First-principles data

Q: What does ωB97X-D3(BJ) give for the transition state of the gas-phase protolysis Rh(MeCp)(chd) + HBr → Rh(chd)Br + MeCpH (singlet path; MeCpH: 1-methylcyclopentadiene, chd: 1,3-cyclohexadiene)?
A: The Rh···C separation in the bond undergoing cleavage is 2.22 angstrom, the order of the breaking rhodium-carbon bond from Mayer analysis is 1.62, the H···Br separation in the bond undergoing cleavage is 2.00 angstrom, the order of the breaking hydrogen-bromine bond from Mayer analysis is 0.36, the forming Rh–Br bond length is 3.70 angstrom and the MBO of the forming Rh–Br bond is 0.07.